Calculated properties

## unsupported 8-cation-layer ZrO2 (112) slab cleaved from the tetragonal P42/nmc phase, indices referred to a 3.6 × 3.6 × 5.2 Å cell, in-plane lattice parameters optimized, as-cut areas used, clean surfaces
LDA on r2SCAN+rVV10 geometries results
remark: not checked against measurements; the film left that phase as it relaxed, and what it became depends on the search
excess energy per surface area (mean of both faces, relative to the crystal): 1.398 J/m²
energy relative to the bulk monoclinic (P21/c) phase: 458.2 meV per cation
magnitude of the difference between its faces' vacuum levels: 0.00 eV

## Ru (P63/mmc), H trapped at a vacancy, H next to 3 Ru
PBEsol on rescaled r2SCAN geometries results
binding energy of interstitial H to the vacancy (positive if they attract, without zero-point energy): 0.50 eV
binding energy of interstitial H to the vacancy (positive if they attract, with zero-point energy from r2SCAN): 0.51 eV